tetragonal Ga4CuAg (P4/mmm, no. 123), (101) surface, 3.4 Å film by MACE-MPA-0 (machine-learned potential) → E_surf 0.54 J m-2
monoclinic BeAs2 (P21/c, no. 14), (100) surface, 8.4 Å film by optB86b-vdW (remark: doubtful: it includes the strain energy of another functional's geometry) → E_surf 0.72 J m-2
orthorhombic CuRhCa3 (Pmmn, no. 59), (100) surface, 12.6 Å film by DFT-PBEsol → E_surf 0.90 J m-2
orthorhombic CoCr3 (Cmcm, no. 63), (001) surface, 4.0 Å film by MEAM (force field) → E_surf 1.91 J m-2
tetragonal SnScTe (P4/nmm, no. 129), (101) surface, 11.1 Å film by DFT-PBEsol → E_surf 0.78 J m-2
rhombohedral Ag3Pt2 (R-3m, no. 166), (10-11) surface, 7.2 Å film by HSE12s (remark: doubtful: it includes the strain energy of another functional's geometry) → E_surf 1.31 J m-2
trigonal Cd2KCsSb2 (P-3m1, no. 164), (11-20) surface, 9.6 Å film by r2SCAN+SOC → E_surf 0.38 J m-2
monoclinic Ag2Ca3F8 (P2/m, no. 10), (100) surface, 20.0 Å film by r2SCAN+SOC (remark: doubtful: it includes the strain energy of another functional's geometry) → E_surf 0.31 J m-2
orthorhombic CuYO3 (Pbcm, no. 57), (010) surface, 12.1 Å film by DFT-r2SCAN → E_surf 1.21 J m-2
orthorhombic PtMo2Nb (Ama2, no. 40), (110) surface, 8.2 Å film by DFT-PBEsol → E_surf 2.82 J m-2
BaRh2Zn (R3m), (11-20) surface, 10.9 Å film by MS-B86bl (remark: doubtful: it includes the strain energy of another functional's geometry) → E_surf 1.11 J m-2
tetragonal Lu2Ba3O6 (I4/mmm, no. 139), (101) surface, 12.6 Å film by DFT-PBEsol → E_surf 0.69 J m-2
Ti2Pt3Zn (C2/m), (100) surface, 8.2 Å film by r2SCAN+rVV10 (remark: doubtful: it includes the strain energy of another functional's geometry) → E_surf 2.25 J m-2
ScZrSnC (P63mc), (11-20) surface, 5.0 Å film by DFT-r2SCAN → E_surf 1.86 J m-2
orthorhombic Al4AgNiCo2 (Cmmm, no. 65), (100) surface, 6.0 Å film by PET-OMat-S (machine-learned potential) → E_surf 1.64 J m-2
tetragonal AgMgSr (P4/nmm, no. 129), (100) surface, 4.5 Å film by DFT-r2SCAN → E_surf 0.61 J m-2